Calculations on Ce2HSe2F (#187) with r2SCAN yield a main component V_zz of the EFG tensor at F of -5.01 ×10²¹ V/m² and an asymmetry parameter η of the F EFG tensor of 0.06.
With r2SCAN, we obtain for Sr8PtAg2 (C2/m) a main component V_zz of the EFG tensor at Ag of -4.56 ×10²¹ V/m² and an asymmetry parameter η of the Ag EFG tensor of 0.28.
Calculations on Tl3BSe3 (#11) with r2SCAN+rVV10 yield a main component V_zz of the EFG tensor at B of 2.21 ×10²¹ V/m², an asymmetry parameter η of the B EFG tensor of 0.00, a B NQCC (absolute value) of 2.16 MHz and a position of the highest-frequency peak in the boron NQR spectrum of 1.08 MHz.
With r2SCAN, we obtain for Hf2ZrCu4Si4 (Immm) a main component V_zz of the EFG tensor at Hf of 5.79 ×10²¹ V/m², an asymmetry parameter η of the Hf EFG tensor of 0.50, a Hf NQCC (absolute value) of 472 MHz, a position of the highest-frequency peak in the hafnium NQR spectrum of 98.5 MHz, a main component V_zz of the EFG tensor at Zr of 2.59 ×10²¹ V/m² and an asymmetry parameter η of the Zr EFG tensor of 0.83.
Calculations on InCr5Se8 (Cm) with r2SCAN yield a main component V_zz of the EFG tensor at In of -0.95 ×10²¹ V/m², an asymmetry parameter η of the In EFG tensor of 0.45, an In NQCC (absolute value) of 17.7 MHz and a position of the highest-frequency peak in the indium NQR spectrum of 2.90 MHz.
With r2SCAN, we obtain for Ba3LaNb2O9 (#164) a main component V_zz of the EFG tensor at La of -14.9 ×10²¹ V/m², an asymmetry parameter η of the La EFG tensor of 0.00, a La NQCC (absolute value) of 74.2 MHz, a position of the highest-frequency peak in the lanthanum NQR spectrum of 15.9 MHz, a main component V_zz of the EFG tensor at Nb of 0.71 ×10²¹ V/m² and an asymmetry parameter η of the Nb EFG tensor of 0.00.
With r2SCAN, we obtain for Ir2PtZn6 (#191) a main component V_zz of the EFG tensor at Zn of 3.20 ×10²¹ V/m², an asymmetry parameter η of the Zn EFG tensor of 0.80, a Zn NQCC (absolute value) of 9.43 MHz and a position of the highest-frequency peak in the zinc NQR spectrum of 2.57 MHz.
With r2SCAN, we obtain for La2FeSi3 (Fmmm) a main component V_zz of the EFG tensor at Fe of 9.57 ×10²¹ V/m² and an asymmetry parameter η of the Fe EFG tensor of 0.35.
Calculations on NiTeSe (#156) with r2SCAN+rVV10 yield a main component V_zz of the EFG tensor at Se of 8.74 ×10²¹ V/m² and an asymmetry parameter η of the Se EFG tensor of 0.00.
With r2SCAN, we obtain for MnFeAlS4 (#91) a main component V_zz of the EFG tensor at Mn of 0.159 ×10²¹ V/m², an asymmetry parameter η of the Mn EFG tensor of 0.60, a Mn NQCC (absolute value) of 1.27 MHz, a position of the highest-frequency peak in the manganese NQR spectrum of 0.358 MHz, a main component V_zz of the EFG tensor at Fe of -0.90 ×10²¹ V/m² and an asymmetry parameter η of the Fe EFG tensor of 0.73.
With r2SCAN, we obtain for EuMg2H6 (P4/mmm) a main component V_zz of the EFG tensor at Eu of 0.25 ×10²¹ V/m², an asymmetry parameter η of the Eu EFG tensor of 0.00, a Eu NQCC (absolute value) of 5.42 MHz, a position of the highest-frequency peak in the europium NQR spectrum of 1.62 MHz, a main component V_zz of the EFG tensor at Mg of -0.71 ×10²¹ V/m² and an asymmetry parameter η of the Mg EFG tensor of 0.00.
Calculations on C10H13CuN3O7 (P-1) with r2SCAN+rVV10 yield a main component V_zz of the EFG tensor at Cu of -12.7 ×10²¹ V/m², an asymmetry parameter η of the Cu EFG tensor of 0.15, a Cu NQCC (absolute value) of 67.7 MHz and a position of the highest-frequency peak in the copper NQR spectrum of 34.0 MHz.
Calculations on BeSeO3·H2O (#19) with r2SCAN yield a main component V_zz of the EFG tensor at Be of 0.075 ×10²¹ V/m², an asymmetry parameter η of the Be EFG tensor of 0.49, a Be NQCC (absolute value) of 0.096 MHz, a position of the highest-frequency peak in the beryllium NQR spectrum of 0.050 MHz, a main component V_zz of the EFG tensor at Se of -36.8 ×10²¹ V/m² and an asymmetry parameter η of the Se EFG tensor of 0.11.
With r2SCAN, we obtain for ordered CuI0.5Cl0.5 (#122) a main component V_zz of the EFG tensor at Cu of -0.84 ×10²¹ V/m², an asymmetry parameter η of the Cu EFG tensor of 0.17, a Cu NQCC (absolute value) of 4.45 MHz, a position of the highest-frequency peak in the copper NQR spectrum of 2.24 MHz, a main component V_zz of the EFG tensor at I of -4.16 ×10²¹ V/m² and an asymmetry parameter η of the I EFG tensor of 0.00.
Calculations on KRhHfS3 (#11) with r2SCAN yield a main component V_zz of the EFG tensor at K of -1.59 ×10²¹ V/m², an asymmetry parameter η of the K EFG tensor of 0.28, a K NQCC (absolute value) of 2.31 MHz, a position of the highest-frequency peak in the potassium NQR spectrum of 1.17 MHz, a main component V_zz of the EFG tensor at Rh of -4.26 ×10²¹ V/m² and an asymmetry parameter η of the Rh EFG tensor of 0.06.
Calculations on La2Ag3Ga5 (#72) with r2SCAN yield a main component V_zz of the EFG tensor at La of 4.17 ×10²¹ V/m², an asymmetry parameter η of the La EFG tensor of 0.04, a La NQCC (absolute value) of 20.8 MHz and a position of the highest-frequency peak in the lanthanum NQR spectrum of 4.45 MHz.